Simulation summary

## rhombohedral K3AlZrBr10 in R3m, rhombohedral
diffusion Monte Carlo on cohesion (with LDA's fixed nodes, against r2SCAN) results
correction by diffusion Monte Carlo to the cohesive energy: 0.08 eV per atom

## orthorhombic BaZrO3 in Imma, orthorhombic
diffusion Monte Carlo on cohesion (with LDA's fixed nodes, against r2SCAN) results
correction by diffusion Monte Carlo to the cohesive energy: 0.05 eV per atom

## clinocervantite (SbO2)
diffusion Monte Carlo on cohesion (with LDA's fixed nodes, against r2SCAN+rVV10) results
correction by diffusion Monte Carlo to the cohesive energy: -0.09 eV per atom

## La2Be2O5 in C2/c
diffusion Monte Carlo on cohesion (with LDA's fixed nodes, against r2SCAN) results
correction by diffusion Monte Carlo to the cohesive energy: 0.07 eV per atom

## B6P in R-3m
diffusion Monte Carlo on cohesion (with LDA's fixed nodes, against r2SCAN+rVV10) results
correction by diffusion Monte Carlo to the cohesive energy: -0.27 eV per atom

## antiperovskite Mg3SbN
diffusion Monte Carlo on cohesion (with LDA's fixed nodes, against r2SCAN) results
correction by diffusion Monte Carlo to the cohesive energy: -0.13 eV per atom

## trigonal CaMg2Sb2 in P-3m1, trigonal
diffusion Monte Carlo on cohesion (with LDA's fixed nodes, against r2SCAN) results
correction by diffusion Monte Carlo to the cohesive energy: -0.09 eV per atom

## SrMg2N2 in P-3m1
diffusion Monte Carlo on cohesion (with LDA's fixed nodes, against r2SCAN) results
correction by diffusion Monte Carlo to the cohesive energy: -0.07 eV per atom